Calculated properties

compound  symmetry  system  theory  remark  result
Pt4SeS7  -  sheet, +2% biaxial strain in its plane  PBE  -  computed bandgap 1.5 eV
indium gallium aluminum phosphide (InGa<sub>2</sub>Al<sub>2</sub>P<sub>5</sub>)  Imm2, no. 44  -3.6% biaxial strain in the (010) plane  LDA  -  a 3.747 angstrom; length of lattice vector b 3.995 angstrom; c-axis lattice parameter 26.54 angstrom; mass per unit volume 3.872 g/cc; mean nearest-neighbor separation 2.322 angstrom; shortest center-to-vertex distance in the Al coordination polyhedron 2.308 angstrom
LiBGeO<sub>4</sub>  I-4, no. 82  +1.2% biaxial strain in the (001) plane  r2SCAN+D3(BJ)  -  computed bandgap 5.5 eV
Fe-Co-Pd compound FeCo<sub>2</sub>Pd  P-6m2, no. 187  -  PBEsol  -  formation energy from the elements 0.1 eV atom⁻¹
Si<sub>4</sub>C  C2/m, no. 12  at 6 GPa  GFN1-xTB (tight binding)  -  electronic DOS in a window of about ±0.2 eV centered on the Fermi energy 0.218 states/eV per atom
KCsGe<sub>2</sub>Br<sub>6</sub>  Pm, no. 6  -1% uniaxial strain along [100]  r2SCAN+D3(BJ)  -  cell volume per atom 35 A^3/atom
GaP  P4/mmm  -  LDA (VWN)  -  electronic DOS in a window of about ±0.2 eV centered on the Fermi energy 0.510 states/eV per atom; average v<sub>F</sub> 10.95 10⁵ m/s
cadmium nickel chloride (CdNiCl<sub>4</sub>)  C2/m, no. 12  +1.2% uniaxial strain along [010]  rVV10  -  lowest ω<sub>opt</sub>(Γ) (< 0 if imaginary) 73.39 cm⁻¹
SnGeO<sub>4</sub>  P-42<sub>1</sub>m, no. 113  -  r2SCAN  -  directionally averaged hole effective mass (harmonic mean) 1.466 m_0; polycrystalline shear modulus in the Voigt-Reuss-Hill approximation 119.3 GPa; isotropic Young's modulus in the Voigt–Reuss–Hill (VRH) scheme 304.4 GPa; C11 288.7 GPa; C12 177.2 GPa
niobium tungsten sulfide (NbWS<sub>4</sub>)  Cm, no. 8  -3% uniaxial strain along [010]  optB88-vdW  -  cell volume per atom 19 A^3/atom
PbSrTi2O6  P4mm  -  PBEsol  doubtful  directionally averaged hole effective mass (harmonic mean) 1.538 m_0
GeSiC2  P3m1  P3m1 order with 12% unlike pairs  LAK  -  computed bandgap 2.5 eV